* trigonal CaAlGeH (P3m1): HSE06 hybrid DFT calculated minimum direct band gap 1.79 eV, ρ 3.28 g cm⁻³, energy above the lowest-energy combination of other phases -1 meV per atom
* rhombohedral ZnIn$_{2}$GeO$_{6}$ (R3): r2SCAN meta-GGA formation energy -1.7 eV atom⁻¹
* tetragonal LiCuSe (P4/nmm): HSE06 hybrid DFT magnetic moment per atom 0.0 μB per atom
* trigonal CaBePH (P3m1): a calculation of effective masses (r²SCAN on HSE06's structure, without spin-orbit coupling) averaged hole mass from the r2SCAN meta-GGA 0.47 m0, electron effective mass for density of states calculations 1.51 m0, electron effective mass in the lightest direction 0.50 m0, maximum directional electron effective mass 0.70 m0, energy separation to the next conduction band at the CBM 2.31 eV, m*$_{DOS}$,h 0.46 m0
* orthorhombic Zr$_{3}$Tc$_{2}$Ge$_{3}$ (Cmcm): r2SCAN meta-GGA ρ 7.96 g cm⁻³, energy above the lowest-energy combination of other phases 174 meV per atom, cohesive energy E$_{c}$ 5.79 eV atom⁻¹, total density of states (TDOS) at E$_{F}$ 0.43 per eV per atom
* rhombohedral SrHfP$_{2}$ (R-3m): HSE06 hybrid DFT calculated band gap 0.0 eV
* monoclinic CsBaP$_{7}$ (P2$_{1}$/m): r²SCAN+rVV10 volume per atom 30 Å^3/atom
* orthorhombic PbLuInS$_{4}$ (Pnma): r2SCAN meta-GGA ρ 6.44 g cm⁻³, cohesive energy E$_{c}$ 4.35 eV atom⁻¹
* ZnBe2S3 (Pmn21): r2SCAN meta-GGA formation energy -1.1 eV atom⁻¹
* orthorhombic TiMoB$_{2}$O$_{8}$ (Pmma), non-spin-polarized: r2SCAN meta-GGA ρ 4.81 g cm⁻³, cohesive energy E$_{c}$ 6.29 eV atom⁻¹
* orthorhombic Ca$_{2}$Pt$_{2}$Si (Fdd2): r²SCAN, for the best-conducting or the mean polarisation lowest plasmon energy ħω_p (highest-conductivity or averaged polarization) 12.95 eV
* orthorhombic ScPtSi (Pnma): r2SCAN meta-GGA spectral width of the hyperbolic region 0.00 eV, C*$_{ab}$ 3, perceptual lightness L* 72, redness (a*) 3, CIELAB yellow-blue coordinate b* 1, minimum plasma energy over polarizations 3.12 eV
* rhombohedral Sr$_{2}$BiSbO$_{6}$ (R-3): DD-r²SCANH with spin-orbit coupling calculated band gap 3.8 eV
* tetragonal LiC$_{2}$O$_{2}$ (I-4): HSE06, on the structure from r²SCAN, of the electrons alone, at long wavelengths Δn (HSE06) 0.398, n (HSE06) 1.747
* rhombohedral GaAlO$_{3}$ (R3m): a calculation of effective masses (r²SCAN on HSE06's structure, without spin-orbit coupling) hole effective mass in the lightest direction 0.48 m0, largest principal effective mass of holes 3.47 m0, splitting between the top two valence bands at the VBM 0.98 eV, minimum interband spacing to the next-higher band over near-edge electron states 3.74 eV, minimum splitting between the top two valence bands near the VBM 0.69 eV
* monoclinic RbNaSiO$_{3}$ (P2$_{1}$): r2SCAN meta-GGA (remark: without LO-TO splitting) maximum zone-center phonon frequency (no LO-TO splitting) 1095 cm^-1
* tetragonal AgBi$_{2}$ (I4/mcm): r²SCAN+rVV10, from the Fermi surface average Drude plasma frequency 4.92 eV
* ZnPbP14 (Pnma): Boltzmann equation in r²SCAN mean phonon Γ/ω (r2SCAN, 300 K) 1.1 %
* monoclinic BaTaNbO$_{6}$ (Pc): r2SCAN meta-GGA calculated band gap 3.2 eV
* tetragonal La$_{2}$Cu (I4/mcm): r2SCAN meta-GGA formation energy -0.1 eV atom⁻¹
* monoclinic NiCr$_{2}$Se$_{2}$S$_{2}$ (C2/m): r2SCAN meta-GGA formation energy -0.8 eV atom⁻¹
* tetragonal PtThTe (P4/nmm): r2SCAN meta-GGA calculated band gap 0.0 eV
* monoclinic VIr$_{2}$B$_{2}$ (Cc): r2SCAN meta-GGA calculated band gap 0.0 eV
* orthorhombic Nb$_{5}$B$_{3}$C (Cmcm): PBEsol, quasi-harmonic to first order direction-averaged linear CTE at 300 K from PBEsol 5.1 10⁻⁶/K, PBEsol mean coefficient of linear thermal expansion (CLTE) between 300 and 1000 K 6.1 10⁻⁶/K, mode-averaged Grüneisen parameter at 300 K calculated with the PBEsol functional 1.46, thermal pressure coefficient αK_T at 300 K (PBEsol) 3.88 MPa/K
* monoclinic Ba$_{2}$HfPoO$_{6}$ (C2/m): GGA-PBEsol volume per atom 16 Å^3/atom
* YI (R-3m): r²SCAN+rVV10 imaginary part of the interband dielectric function averaged over 800–2500 nm 3.1, average C$_{abs}$/V of a small sphere in water (λ = 700–1350 nm) 4.7 μm² per μm³, average C$_{abs}$/V of a small sphere in water (λ = 400–700 nm) 17.0 μm² per μm³
* trigonal NiZrSe$_{2}$ (P3m1), compare: mixture: BEEF-vdW BEEF-vdW formation energy -0.917 eV atom⁻¹, BEEF-vdW ensemble spread in E$_{form}$ 0.110 eV atom⁻¹, ensemble error estimate for the energy with respect to the mixture of competing phases 58 meV per atom, fraction of the ensemble in which it is lower in energy than the mixture of competing phases 7 %
* monoclinic Ca$_{3}$In$_{2}$N$_{4}$ (C2/c): a fit to the RPA's screening (on r²SCAN's bands) range-separation parameter 1.33 Å⁻¹
* trigonal PbBiAs (P-3m1): r²SCAN+rVV10 calculated band gap 0.0 eV
* orthorhombic La$_{3}$NiN (Pnma): GGA-PBEsol magnetic moment per atom 0.0 μB per atom
* orthorhombic Sc$_{3}$CuC$_{4}$ (Immm): r2SCAN meta-GGA magnetic moment per atom 0.0 μB per atom
* SrCu2O2 (I41/amd), temperature: 300, bands: hse06, carriers: holes, doping: 19: perturbation theory (r²SCAN) electronic contribution to the dielectric constant as entered in AMSET 5.6